Computed values

HSE06-D3(BJ)//r²SCAN+rVV10 predicts that GeCl4 adsorbed on amorphous HfO₂ with 6.7 OH per 100 Å² of surface (simulation cell cross-section 1.19 nm²) (remark: not checked against measurements; one patch of a glass that a learned potential made) has an adsorption energy for molecular (undissociated) adsorption, negative if favorable of -1.44 eV.